Relaxed structures from a DFT study of V on Rh's site at the 1/2⟨110⟩ edge dislocation in Rh (Fm-3m)

They can include metastable forms and reference structures, such as a clean host or a free molecule. Learned potentials proposed many of the starting structures, and made any amorphous part.

The defect in the dipole's cell (Rh743V), relaxed in PBEsol with the first 504 atoms held:
744
Lattice="41.6992 0 0 0.0692 26.1953 2.3156 0 0 9.2623" pbc="T T T"
Rh 36.153 1.019 0.745
Rh 14 1.176 0.719
Rh 38.925 1.153 0.724
Rh 0.006 1.285 0.7
Rh 11.214 1.309 0.691
Rh 2.791 1.379 0.671
Rh 5.601 1.407 0.656
Rh 8.422 1.389 0.664
Rh 22.491 7.32 0.716
Rh 25.157 7.276 0.715
Rh 27.825 7.275 0.715
Rh 30.493 7.317 0.715
Rh 19.832 7.403 0.717
Rh 33.156 7.396 0.716
Rh 17.188 7.516 0.725
Rh 35.806 7.503 0.72
Rh 38.43 7.634 0.739
Rh 27.861 0.737 0.801
Rh 30.628 0.792 0.788
Rh 33.389 0.894 0.767
Rh 14.578 7.658 0.751
Rh 12.017 7.824 0.811
Rh 41.007 7.792 0.788
Rh 1.848 7.905 0.868
Rh 4.384 7.889 0.949
Rh 9.481 7.899 0.9
Rh 6.939 7.875 0.963
Rh 7.033 3.547 1.344
Rh 12.718 3.399 1.441
Rh 1.308 3.503 1.411
Rh 9.903 3.521 1.391
Rh 4.162 3.551 1.354
Rh 23.738 2.932 1.529
Rh 26.478 2.904 1.532
Rh 29.216 2.93 1.529
Rh 20.998 3.008 1.517
Rh 31.953 3.004 1.519
Rh 18.252 3.119 1.499
Rh 34.696 3.109 1.502
Rh 37.447 3.234 1.481
Rh 15.493 3.253 1.474
Rh 40.213 3.371 1.452
Rh 29.138 9.481 1.477
Rh 31.776 9.541 1.483
Rh 34.407 9.638 1.492
Rh 37.022 9.764 1.509
Rh 13.395 9.936 1.548
Rh 39.62 9.91 1.537
Rh 34.248 16.243 1.51
Rh 36.844 16.389 1.54
Rh 0.509 10.043 1.577
Rh 3.093 10.103 1.615
Rh 5.663 10.103 1.632
Rh 8.229 10.099 1.623
Rh 10.809 10.058 1.59
Rh 39.457 16.518 1.558
Rh 0.388 16.619 1.567
Rh 3.026 16.684 1.574
Rh 5.665 16.708 1.577
Rh 8.304 16.691 1.575
Rh 5.607 5.671 1.94
Rh 2.731 5.662 2.002
Rh 8.459 5.662 1.965
Rh 11.401 5.601 2.108
Rh 16.992 5.339 2.244
Rh 35.967 5.327 2.25
Rh 14.24 5.472 2.208
Rh 38.702 5.452 2.223
Rh 41.498 5.583 2.156
Rh 30.432 11.698 2.241
Rh 7.062 25.436 2.25
Rh 22.426 5.138 2.272
Rh 25.132 5.09 2.277
Rh 27.836 5.09 2.277
Rh 30.541 5.136 2.273
Rh 19.714 5.225 2.262
Rh 33.25 5.219 2.264
Rh 33.052 11.78 2.257
Rh 35.662 11.901 2.276
Rh 38.263 12.043 2.299
Rh 12.157 12.201 2.336
Rh 40.862 12.181 2.328
Rh 32.866 18.359 2.256
Rh 35.438 18.519 2.309
Rh 38.056 18.652 2.33
Rh 1.667 18.846 2.336
Rh 40.704 18.763 2.335
Rh 4.334 18.893 2.336
Rh 7.002 18.897 2.336
Rh 9.669 18.858 2.336
Rh 34.92 25 2.33
Rh 37.693 25.135 2.309
Rh 12.598 25.284 2.283
Rh 40.458 25.262 2.287
Rh 1.52 25.368 2.266
Rh 4.286 25.429 2.251
Rh 9.834 25.385 2.261
Rh 1.765 12.274 2.36
Rh 4.365 12.309 2.383
Rh 6.959 12.308 2.386
Rh 9.555 12.281 2.368
Rh 32.139 24.871 2.355
Rh 15.391 1.105 3.046
Rh 37.538 1.086 3.05
Rh 12.607 1.247 3.021
Rh 40.314 1.221 3.028
Rh 1.398 1.339 3
Rh 4.191 1.401 2.976
Rh 7.014 1.404 2.972
Rh 9.82 1.358 2.991
Rh 23.824 7.293 3.031
Rh 26.491 7.27 3.03
Rh 29.16 7.291 3.031
Rh 21.16 7.357 3.032
Rh 31.826 7.352 3.031
Rh 34.484 7.447 3.033
Rh 18.507 7.456 3.035
Rh 15.878 7.583 3.05
Rh 37.122 7.566 3.042
Rh 31.704 13.924 3.019
Rh 34.305 14.039 3.05
Rh 29.246 0.758 3.112
Rh 32.009 0.839 3.093
Rh 34.77 0.955 3.071
Rh 13.291 7.742 3.093
Rh 39.725 7.71 3.074
Rh 0.58 7.864 3.14
Rh 36.904 14.182 3.078
Rh 39.507 14.319 3.099
Rh 0.423 14.427 3.116
Rh 10.9 14.44 3.12
Rh 3.044 14.491 3.131
Rh 5.663 14.512 3.139
Rh 8.281 14.496 3.134
Rh 36.52 20.767 3.131
Rh 39.245 20.887 3.111
Rh 0.26 20.987 3.099
Rh 2.967 21.057 3.092
Rh 5.671 21.086 3.089
Rh 8.376 21.067 3.091
Rh 3.115 7.908 3.229
Rh 10.748 7.88 3.169
Rh 33.753 20.635 3.176
Rh 5.66 7.875 3.282
Rh 8.213 7.888 3.255
Rh 2.727 3.541 3.696
Rh 5.598 3.55 3.658
Rh 8.47 3.543 3.677
Rh 11.318 3.47 3.736
Rh 25.108 2.911 3.847
Rh 27.847 2.91 3.847
Rh 22.369 2.965 3.84
Rh 30.584 2.962 3.841
Rh 19.627 3.06 3.824
Rh 33.324 3.054 3.827
Rh 16.875 3.184 3.803
Rh 36.07 3.17 3.808
Rh 14.108 3.325 3.774
Rh 38.828 3.302 3.783
Rh 41.604 3.441 3.75
Rh 27.818 9.467 3.79
Rh 30.457 9.506 3.795
Rh 33.093 9.586 3.803
Rh 35.717 9.698 3.815
Rh 38.323 9.835 3.837
Rh 14.689 9.859 3.846
Rh 32.954 16.171 3.806
Rh 35.545 16.317 3.842
Rh 1.567 23.199 3.843
Rh 9.782 23.215 3.841
Rh 4.304 23.256 3.836
Rh 7.043 23.263 3.835
Rh 12.102 10.006 3.884
Rh 40.914 9.983 3.872
Rh 1.802 10.084 3.913
Rh 4.38 10.106 3.942
Rh 6.945 10.101 3.946
Rh 9.517 10.087 3.924
Rh 38.149 16.457 3.866
Rh 40.77 16.573 3.879
Rh 1.706 16.656 3.886
Rh 4.346 16.701 3.892
Rh 6.985 16.704 3.892
Rh 9.623 16.667 3.887
Rh 32.239 22.713 3.938
Rh 35.018 22.852 3.903
Rh 37.778 22.985 3.877
Rh 40.526 23.104 3.858
Rh 9.921 5.642 4.338
Rh 4.181 5.672 4.271
Rh 7.027 5.668 4.258
Rh 1.252 5.631 4.398
Rh 15.623 5.404 4.545
Rh 12.839 5.542 4.488
Rh 40.089 5.519 4.515
Rh 23.779 5.109 4.591
Rh 26.484 5.084 4.593
Rh 29.188 5.107 4.591
Rh 21.071 5.178 4.583
Rh 31.895 5.173 4.585
Rh 18.355 5.279 4.57
Rh 34.607 5.27 4.573
Rh 37.33 5.388 4.554
Rh 31.743 11.733 4.564
Rh 34.359 11.836 4.581
Rh 36.964 11.971 4.602
Rh 39.562 12.115 4.629
Rh 34.145 18.441 4.602
Rh 36.742 18.589 4.638
Rh 39.378 18.711 4.65
Rh 36.308 25.068 4.635
Rh 39.076 25.2 4.614
Rh 0.14 25.319 4.592
Rh 11.216 25.34 4.587
Rh 2.901 25.405 4.573
Rh 5.673 25.44 4.565
Rh 8.449 25.417 4.569
Rh 0.464 12.235 4.659
Rh 10.856 12.248 4.668
Rh 3.066 12.298 4.689
Rh 5.662 12.311 4.703
Rh 8.256 12.3 4.695
Rh 0.334 18.808 4.651
Rh 3 18.874 4.652
Rh 5.669 18.9 4.652
Rh 8.336 18.883 4.652
Rh 30.748 24.82 4.686
Rh 33.53 24.933 4.658
Rh 0.006 1.285 5.331
Rh 11.214 1.309 5.322
Rh 2.791 1.379 5.302
Rh 5.601 1.407 5.287
Rh 8.422 1.389 5.295
Rh 22.491 7.32 5.347
Rh 25.157 7.276 5.346
Rh 27.825 7.275 5.346
Rh 30.493 7.317 5.347
Rh 19.832 7.403 5.348
Rh 33.156 7.396 5.347
Rh 27.861 0.737 5.432
Rh 30.628 0.792 5.419
Rh 33.389 0.894 5.398
Rh 36.153 1.019 5.376
Rh 14 1.176 5.35
Rh 38.925 1.153 5.355
Rh 17.188 7.516 5.356
Rh 35.806 7.503 5.351
Rh 38.43 7.634 5.37
Rh 14.578 7.658 5.382
Rh 12.017 7.824 5.443
Rh 41.007 7.792 5.419
Rh 33.005 13.975 5.351
Rh 35.604 14.11 5.38
Rh 38.204 14.253 5.405
Rh 40.813 14.378 5.423
Rh 1.733 14.465 5.44
Rh 9.59 14.474 5.443
Rh 37.885 20.829 5.435
Rh 40.603 20.94 5.42
Rh 1.614 21.026 5.41
Rh 9.729 21.04 5.409
Rh 4.32 21.077 5.406
Rh 7.023 21.083 5.405
Rh 1.848 7.905 5.5
Rh 9.481 7.899 5.531
Rh 4.354 14.506 5.452
Rh 6.972 14.509 5.454
Rh 32.336 20.574 5.542
Rh 35.145 20.702 5.464
Rh 4.384 7.889 5.58
Rh 6.939 7.875 5.594
Rh 1.308 3.503 6.042
Rh 7.033 3.547 5.975
Rh 9.903 3.521 6.022
Rh 4.162 3.551 5.985
Rh 20.998 3.008 6.148
Rh 18.252 3.119 6.13
Rh 34.696 3.109 6.133
Rh 37.447 3.234 6.112
Rh 15.493 3.252 6.105
Rh 12.718 3.399 6.072
Rh 40.213 3.371 6.083
Rh 29.138 9.481 6.108
Rh 31.776 9.541 6.114
Rh 34.407 9.638 6.123
Rh 37.022 9.764 6.14
Rh 34.248 16.243 6.141
Rh 5.673 23.266 6.15
Rh 23.738 2.932 6.16
Rh 26.478 2.904 6.163
Rh 29.216 2.93 6.161
Rh 31.953 3.004 6.15
Rh 13.395 9.936 6.179
Rh 39.62 9.91 6.169
Rh 0.509 10.043 6.208
Rh 3.093 10.103 6.246
Rh 10.809 10.058 6.221
Rh 36.844 16.389 6.171
Rh 39.457 16.518 6.189
Rh 0.388 16.619 6.198
Rh 3.026 16.684 6.205
Rh 5.665 16.708 6.208
Rh 8.304 16.691 6.206
Rh 33.633 22.782 6.235
Rh 36.4 22.92 6.205
Rh 39.153 23.047 6.183
Rh 0.198 23.155 6.166
Rh 2.935 23.233 6.154
Rh 8.413 23.245 6.153
Rh 11.152 23.174 6.163
Rh 5.663 10.103 6.263
Rh 8.229 10.099 6.254
Rh 2.731 5.662 6.633
Rh 5.607 5.671 6.571
Rh 8.459 5.662 6.597
Rh 11.401 5.601 6.739
Rh 14.24 5.472 6.839
Rh 41.498 5.583 6.787
Rh 22.426 5.138 6.903
Rh 25.132 5.09 6.908
Rh 27.836 5.09 6.908
Rh 30.541 5.136 6.904
Rh 19.714 5.225 6.893
Rh 33.25 5.219 6.895
Rh 16.992 5.339 6.875
Rh 35.967 5.327 6.881
Rh 38.702 5.452 6.854
Rh 30.432 11.698 6.872
Rh 33.052 11.78 6.888
Rh 35.662 11.901 6.907
Rh 38.263 12.043 6.93
Rh 32.866 18.359 6.887
Rh 35.438 18.519 6.94
Rh 37.693 25.135 6.94
Rh 12.598 25.284 6.914
Rh 40.458 25.262 6.919
Rh 1.52 25.368 6.897
Rh 4.286 25.429 6.883
Rh 7.062 25.436 6.881
Rh 9.834 25.385 6.892
Rh 12.157 12.201 6.967
Rh 40.862 12.181 6.959
Rh 1.765 12.274 6.991
Rh 4.365 12.309 7.014
Rh 6.959 12.308 7.017
Rh 9.555 12.281 6.999
Rh 38.056 18.652 6.961
Rh 1.667 18.846 6.967
Rh 40.704 18.763 6.967
Rh 4.334 18.893 6.967
Rh 7.002 18.897 6.967
Rh 9.669 18.858 6.967
Rh 32.139 24.871 6.986
Rh 34.92 25 6.961
Rh 1.398 1.339 7.631
Rh 4.191 1.401 7.607
Rh 7.014 1.404 7.603
Rh 9.82 1.358 7.622
Rh 31.704 13.924 7.65
Rh 29.246 0.758 7.742
Rh 32.009 0.839 7.724
Rh 34.77 0.955 7.702
Rh 15.391 1.105 7.677
Rh 37.538 1.086 7.681
Rh 12.607 1.247 7.652
Rh 40.314 1.221 7.659
Rh 23.824 7.293 7.662
Rh 26.491 7.27 7.661
Rh 29.16 7.291 7.662
Rh 21.16 7.357 7.663
Rh 31.826 7.352 7.662
Rh 34.484 7.447 7.663
Rh 18.507 7.456 7.666
Rh 15.878 7.583 7.681
Rh 37.122 7.566 7.673
Rh 13.291 7.742 7.723
Rh 39.725 7.71 7.705
Rh 34.305 14.039 7.682
Rh 36.904 14.182 7.709
Rh 39.507 14.319 7.73
Rh 0.423 14.427 7.747
Rh 39.245 20.887 7.742
Rh 0.26 20.987 7.73
Rh 2.967 21.057 7.723
Rh 5.671 21.086 7.721
Rh 8.376 21.067 7.722
Rh 0.58 7.864 7.771
Rh 10.748 7.88 7.8
Rh 10.9 14.44 7.751
Rh 3.044 14.491 7.762
Rh 5.663 14.512 7.77
Rh 8.281 14.496 7.765
Rh 33.753 20.635 7.808
Rh 36.52 20.767 7.763
Rh 3.115 7.909 7.86
Rh 5.66 7.875 7.913
Rh 8.213 7.888 7.885
Rh 2.727 3.541 8.327
Rh 5.598 3.55 8.288
Rh 8.47 3.543 8.308
Rh 16.874 3.183 8.434
Rh 36.07 3.17 8.439
Rh 14.108 3.325 8.405
Rh 38.828 3.302 8.414
Rh 41.604 3.441 8.381
Rh 11.318 3.469 8.366
Rh 27.818 9.467 8.421
Rh 30.457 9.506 8.426
Rh 33.093 9.586 8.434
Rh 35.717 9.698 8.446
Rh 32.954 16.171 8.437
Rh 25.108 2.911 8.478
Rh 27.847 2.91 8.478
Rh 22.369 2.965 8.471
Rh 30.584 2.962 8.472
Rh 19.627 3.06 8.455
Rh 33.324 3.054 8.457
Rh 38.323 9.835 8.468
Rh 14.689 9.859 8.477
Rh 12.102 10.006 8.515
Rh 40.914 9.983 8.503
Rh 1.802 10.084 8.544
Rh 35.545 16.317 8.473
Rh 38.149 16.457 8.497
Rh 40.77 16.573 8.51
Rh 1.706 16.656 8.517
Rh 4.346 16.701 8.523
Rh 6.985 16.704 8.523
Rh 9.623 16.667 8.518
Rh 35.018 22.852 8.534
Rh 37.778 22.985 8.508
Rh 40.526 23.104 8.489
Rh 1.567 23.199 8.474
Rh 9.782 23.215 8.472
Rh 4.304 23.256 8.467
Rh 7.043 23.263 8.466
Rh 4.38 10.106 8.573
Rh 6.945 10.101 8.577
Rh 9.517 10.087 8.555
Rh 32.239 22.713 8.569
Rh 4.181 5.672 8.902
Rh 7.027 5.668 8.889
Rh 1.251 5.631 9.029
Rh 9.921 5.642 8.969
Rh 12.839 5.542 9.119
Rh 40.089 5.519 9.145
Rh 23.779 5.109 9.221
Rh 26.484 5.084 9.224
Rh 29.188 5.107 9.222
Rh 21.071 5.178 9.214
Rh 31.895 5.173 9.216
Rh 18.355 5.279 9.201
Rh 34.607 5.27 9.204
Rh 15.623 5.404 9.176
Rh 37.33 5.388 9.185
Rh 31.743 11.733 9.195
Rh 34.359 11.836 9.212
Rh 36.964 11.971 9.233
Rh 34.145 18.441 9.233
Rh 39.076 25.2 9.245
Rh 0.14 25.319 9.223
Rh 11.216 25.34 9.218
Rh 2.901 25.405 9.204
Rh 5.673 25.44 9.196
Rh 8.449 25.417 9.2
Rh 39.562 12.115 9.259
Rh 0.464 12.235 9.29
Rh 10.856 12.248 9.299
Rh 3.066 12.298 9.32
Rh 5.662 12.311 9.334
Rh 8.256 12.3 9.326
Rh 36.742 18.589 9.269
Rh 39.378 18.711 9.28
Rh 0.334 18.808 9.282
Rh 3 18.874 9.282
Rh 5.669 18.9 9.283
Rh 8.336 18.883 9.282
Rh 30.748 24.82 9.317
Rh 33.53 24.933 9.288
Rh 36.308 25.068 9.266
Rh 33.005 13.975 9.982
Rh 35.604 14.11 10.011
Rh 38.204 14.253 10.035
Rh 1.614 21.026 10.041
Rh 9.729 21.04 10.04
Rh 4.32 21.078 10.036
Rh 7.023 21.083 10.036
Rh 40.813 14.378 10.054
Rh 1.733 14.465 10.071
Rh 4.354 14.506 10.083
Rh 6.972 14.509 10.085
Rh 9.59 14.474 10.074
Rh 35.145 20.702 10.095
Rh 37.885 20.829 10.066
Rh 40.603 20.94 10.051
Rh 32.336 20.574 10.173
Rh 36.4 22.92 10.836
Rh 39.153 23.047 10.813
Rh 0.198 23.155 10.796
Rh 2.935 23.233 10.785
Rh 8.413 23.245 10.784
Rh 11.152 23.174 10.794
Rh 5.673 23.266 10.781
Rh 33.633 22.782 10.866
Rh 16.784 1.029 0.741
Rh 25.084 0.738 0.801
Rh 22.314 0.792 0.791
Rh 19.55 0.9 0.766
Rh 23.934 16.084 1.425
Rh 29.075 16.067 1.43
Rh 21.358 16.151 1.443
Rh 21.224 9.548 1.483
Rh 23.86 9.484 1.476
Rh 26.498 9.464 1.473
Rh 18.597 9.648 1.495
Rh 15.987 9.782 1.515
Rh 31.66 16.116 1.468
Rh 18.773 16.249 1.508
Rh 16.182 16.408 1.537
Rh 13.569 16.536 1.558
Rh 10.941 16.633 1.568
Rh 22.674 18.288 2.112
Rh 25.224 18.304 2.079
Rh 27.787 18.287 2.093
Rh 22.576 11.704 2.239
Rh 25.193 11.667 2.227
Rh 27.811 11.663 2.228
Rh 30.327 18.262 2.17
Rh 19.958 11.787 2.257
Rh 17.351 11.915 2.277
Rh 14.754 12.065 2.304
Rh 20.15 18.343 2.254
Rh 17.594 18.531 2.308
Rh 14.976 18.67 2.333
Rh 12.33 18.78 2.336
Rh 18.151 25.006 2.328
Rh 15.368 25.153 2.306
Rh 23.725 24.786 2.385
Rh 26.544 24.767 2.397
Rh 29.354 24.785 2.383
Rh 20.936 24.871 2.357
Rh 21.31 13.92 3.024
Rh 23.909 13.88 2.985
Rh 26.505 13.863 2.976
Rh 29.101 13.87 2.989
Rh 18.713 14.049 3.048
Rh 26.473 0.731 3.118
Rh 20.933 0.842 3.094
Rh 23.698 0.76 3.112
Rh 18.167 0.964 3.07
Rh 16.116 14.2 3.078
Rh 13.514 14.338 3.101
Rh 16.532 20.781 3.136
Rh 13.8 20.906 3.112
Rh 11.085 21.004 3.098
Rh 19.317 20.636 3.184
Rh 22.214 20.532 3.334
Rh 30.872 20.531 3.305
Rh 25.122 20.507 3.42
Rh 27.959 20.499 3.415
Rh 25.223 16.076 3.731
Rh 27.79 16.067 3.734
Rh 22.541 9.51 3.795
Rh 25.179 9.469 3.789
Rh 19.909 9.592 3.804
Rh 17.289 9.712 3.819
Rh 22.649 16.096 3.753
Rh 30.367 16.08 3.763
Rh 20.067 16.175 3.804
Rh 17.48 16.332 3.841
Rh 14.878 16.474 3.867
Rh 12.257 16.589 3.879
Rh 20.826 22.712 3.939
Rh 18.041 22.86 3.905
Rh 15.276 23.003 3.877
Rh 12.524 23.124 3.856
Rh 23.669 22.63 3.998
Rh 26.543 22.624 4.027
Rh 29.41 22.626 3.994
Rh 23.964 18.287 4.418
Rh 26.512 18.299 4.39
Rh 29.061 18.266 4.441
Rh 23.885 11.681 4.548
Rh 26.503 11.659 4.541
Rh 29.121 11.676 4.549
Rh 21.42 18.297 4.521
Rh 31.596 18.293 4.531
Rh 21.266 11.739 4.564
Rh 18.652 11.846 4.582
Rh 16.051 11.989 4.605
Rh 13.456 12.138 4.635
Rh 18.872 18.447 4.607
Rh 16.287 18.604 4.641
Rh 13.654 18.729 4.649
Rh 16.757 25.082 4.634
Rh 13.982 25.221 4.61
Rh 11 18.823 4.651
Rh 22.327 24.819 4.69
Rh 25.128 24.769 4.709
Rh 27.953 24.768 4.708
Rh 19.541 24.938 4.658
Rh 22.611 13.898 5.318
Rh 25.209 13.866 5.293
Rh 27.802 13.862 5.296
Rh 30.402 13.89 5.318
Rh 25.084 0.739 5.432
Rh 22.314 0.794 5.42
Rh 19.551 0.9 5.398
Rh 16.781 1.033 5.373
Rh 20.008 13.983 5.354
Rh 17.414 14.126 5.38
Rh 14.816 14.273 5.406
Rh 12.208 14.395 5.426
Rh 15.161 20.847 5.438
Rh 12.441 20.959 5.42
Rh 17.909 20.714 5.472
Rh 20.735 20.577 5.559
Rh 23.672 20.505 5.712
Rh 26.531 20.5 5.742
Rh 29.397 20.505 5.695
Rh 26.505 16.072 6.047
Rh 21.224 9.549 6.113
Rh 23.86 9.484 6.107
Rh 26.497 9.466 6.105
Rh 18.597 9.647 6.126
Rh 15.989 9.786 6.147
Rh 21.36 16.122 6.091
Rh 23.941 16.07 6.058
Rh 29.076 16.067 6.061
Rh 31.66 16.115 6.1
Rh 18.777 16.253 6.145
Rh 16.185 16.407 6.174
Rh 13.57 16.536 6.189
Rh 10.941 16.633 6.199
Rh 19.434 22.785 6.241
Rh 16.657 22.934 6.206
Rh 13.899 23.067 6.181
Rh 25.1 22.624 6.336
Rh 27.974 22.62 6.333
Rh 22.238 22.659 6.28
Rh 30.833 22.656 6.278
Rh 25.227 18.297 6.712
Rh 27.788 18.288 6.722
Rh 22.692 18.25 6.78
Rh 30.328 18.262 6.801
Rh 22.575 11.704 6.871
Rh 25.194 11.667 6.859
Rh 27.812 11.664 6.86
Rh 19.959 11.786 6.889
Rh 17.35 11.914 6.909
Rh 14.753 12.066 6.936
Rh 20.184 18.364 6.918
Rh 17.603 18.533 6.944
Rh 15.369 25.153 6.938
Rh 14.979 18.669 6.96
Rh 12.332 18.78 6.966
Rh 23.722 24.787 7.018
Rh 26.54 24.765 7.027
Rh 29.354 24.785 7.014
Rh 20.934 24.871 6.99
Rh 18.149 25.01 6.961
Rh 23.915 13.866 7.616
Rh 26.505 13.865 7.608
Rh 29.101 13.87 7.62
Rh 26.473 0.731 7.749
Rh 20.933 0.841 7.725
Rh 23.697 0.759 7.744
Rh 18.168 0.963 7.7
Rh 21.31 13.942 7.651
Rh 18.704 14.029 7.676
Rh 16.115 14.201 7.71
Rh 13.514 14.338 7.732
Rh 13.8 20.906 7.743
Rh 11.084 21.004 7.729
Rh 19.298 20.645 7.813
Rh 16.531 20.781 7.768
Rh 30.875 20.531 7.935
Rh 22.231 20.484 7.981
Rh 27.954 20.5 8.046
Rh 25.115 20.506 8.051
Rh 22.541 9.512 8.426
Rh 25.179 9.469 8.421
Rh 19.909 9.594 8.436
Rh 22.637 16.119 8.395
Rh 25.216 16.083 8.363
Rh 27.787 16.067 8.365
Rh 30.366 16.081 8.394
Rh 20.076 16.197 8.44
Rh 17.29 9.711 8.451
Rh 17.485 16.333 8.473
Rh 14.879 16.474 8.497
Rh 12.257 16.589 8.51
Rh 18.045 22.861 8.539
Rh 15.276 23.003 8.509
Rh 12.524 23.124 8.487
Rh 23.664 22.63 8.634
Rh 29.41 22.625 8.624
Rh 20.838 22.696 8.576
Rh 26.538 22.625 8.655
Rh 26.509 18.302 9.022
Rh 23.906 18.307 9.058
Rh 29.053 18.267 9.071
Rh 21.266 11.748 9.195
Rh 23.884 11.681 9.18
Rh 26.502 11.661 9.173
Rh 29.121 11.676 9.181
Rh 18.653 11.845 9.216
Rh 16.051 11.988 9.237
V 21.408 18.287 9.152
Rh 31.591 18.293 9.162
Rh 18.937 18.454 9.238
Rh 13.982 25.221 9.241
Rh 13.456 12.138 9.267
Rh 16.287 18.604 9.272
Rh 13.662 18.728 9.281
Rh 11.006 18.823 9.282
Rh 22.326 24.819 9.32
Rh 25.13 24.771 9.341
Rh 27.953 24.767 9.338
Rh 19.545 24.934 9.288
Rh 16.757 25.083 9.265
Rh 22.61 13.904 9.947
Rh 25.206 13.872 9.924
Rh 27.801 13.864 9.927
Rh 30.402 13.89 9.949
Rh 20.012 13.99 9.979
Rh 17.416 14.125 10.009
Rh 14.817 14.272 10.037
Rh 12.208 14.395 10.057
Rh 17.908 20.712 10.103
Rh 15.165 20.848 10.069
Rh 12.442 20.958 10.05
Rh 20.76 20.521 10.184
Rh 23.691 20.528 10.349
Rh 29.402 20.505 10.323
Rh 26.538 20.501 10.373
Rh 26.504 16.076 10.674
Rh 16.657 22.934 10.837
Rh 13.898 23.067 10.813
Rh 22.232 22.652 10.913
Rh 30.833 22.656 10.909
Rh 19.425 22.789 10.868
Rh 25.115 22.63 10.969
Rh 27.975 22.621 10.962
